First-principles data

crystal & case & theory & remark & molecular adsorption energy (negative if bound) [eV] \\
\hline
clean (110) surface of molybdenum & MoCl5 adsorbed on a full inhibitor layer of methanesulfonic acid (bound by MeSO3H → CH3SO3* + ½ H2; 5.9 per nm²), less one molecule per cell,, 1.54 nm² of surface per supercell & optB88-vdW//r²SCAN+rVV10 & not checked against measurements; the adsorbed precursor is ionized, so this holds only at about one per cell; the reference layer relaxed to a lower form & -2.69 \\
a-Al$_2$O$_3$ (F coverage: 7.2 nm⁻²) & RuO4 adsorbed, 1.11 nm² of surface per supercell & r²SCAN+rVV10 & not checked against measurements; one patch of a glass that a learned potential made; the slab has a lower form & -0.94 \\
amorphous Si$_3$N$_4$ film surface with NH$_2$ and NH site densities of 4.3 and 4.3 nm⁻², respectively & RuO4 adsorbed on a full inhibitor layer of benzotriazole (bound by benzotriazole + NH2* → C6H4N3* + NH3; 3.4 per nm²), less one molecule per cell,, 1.16 nm² of surface per supercell & rev-vdW-DF2//r²SCAN+rVV10 & not checked against measurements; one patch of a glass that a learned potential made; the slab has a lower form & -0.57 \\
amorphous SiO2 with 4.1 OH per nm² & MoCl5 adsorbed on a full inhibitor layer of 1,3-diisopropylimidazol-2-ylidene (bound by IiPr + H* → C9H17N2*; 0.7 per nm²), 1.45 nm² cell & rev-vdW-DF2//r²SCAN+rVV10 & not checked against measurements; includes a rearrangement of the surface; one patch of a glass that a learned potential made; the slab has a lower form & -1.94 \\
a-HfO$_2$ (6.7 OH/nm²) & HfCl4 adsorbed on a full inhibitor layer of (dimethylamino)trimethylsilane (bound by SiMe3(NMe2) + H* → SiC3H9* + C2H7N; 2.5 per nm²), less one molecule per cell,, 1.19 nm² of surface per supercell & optB88-vdW//r²SCAN+rVV10 & not checked against measurements; includes a rearrangement of the surface; one patch of a glass that a learned potential made & -2.37 \\
clean TiN (100) facet & bis(ethylcyclopentadienyl)ruthenium adsorbed on a full inhibitor layer of 3-hexyne (bound by hexyne → C6H9* + ½ H2; 2.8 per nm²), less one molecule per cell,, 1.78 nm² of surface per supercell & rev-vdW-DF2//r²SCAN+rVV10 & not checked against measurements; its electronic state is in doubt & -0.90 \\
bare W(110) & HfCl4 adsorbed on a full inhibitor layer of 1,2-ethanedithiol (bound by ethanedithiol → C2H4* + 2 S* + H2; 2.0 per nm²), less one molecule per cell,, 1.48 nm² cell & r²SCAN+rVV10 & not checked against measurements & -2.18 \\
clean (0001) surface of ruthenium & HfI4 adsorbed on a full inhibitor layer of butylphosphonic acid (bound by BuPO3H2 → PC4H10O3* + ½ H2; 5.7 per nm²), 1.57 nm² of surface per supercell & r²SCAN+rVV10 & not checked against measurements; the reference layer relaxed to a lower form & -0.53 \\
bare Cu(111) & phenol adsorbed, 0.88 nm² cell & rev-vdW-DF2//r²SCAN+rVV10 & this method missed its lab check on desorption & -0.66 \\
a-TiO$_2$ (4.1 OH/nm²) & tetrakis(dimethylamido)hafnium adsorbed on a full inhibitor layer of butylphosphonic acid (bound by BuPO3H2 + OH* → PC4H10O3* + H2O; 3.4 per nm²), 1.46 nm² of surface per supercell & r²SCAN+rVV10 & not checked against measurements; one patch of a glass that a learned potential made & -1.01 \\
NH$_2$/OH/NH-terminated amorphous Si$_2$N$_2$O (1.7, 3.4 and 3.4 groups/nm², respectively) & PH3 adsorbed, 1.18 nm² of surface per supercell & rev-vdW-DF2//r²SCAN+rVV10 & not checked against measurements; one patch of a glass that a learned potential made; the slab has a lower form & -0.31 \\
Si(110), with one H on each top Si atom & SiHCl3 adsorbed, 1.25 nm² cell & rev-vdW-DF2//r²SCAN+rVV10 & not checked against measurements & -0.29 \\
a-Ta$_2$O$_5$ (4.7 OH/nm²) & tetrakis(dimethylamido)hafnium adsorbed, 1.27 nm² of surface per supercell & optB88-vdW//r²SCAN+rVV10 & not checked against measurements; one patch of a glass that a learned potential made; the slab has a lower form & -2.18 \\
hydroxylated monoclinic ZrO$_2$($\bar{1}$11) facet bearing 4.5 bridging OH groups per square nanometer & MoO2Cl2 adsorbed, 1.33 nm² of surface per supercell & rev-vdW-DF2//r²SCAN+rVV10 & not checked against measurements; includes a rearrangement of the surface & -2.22 \\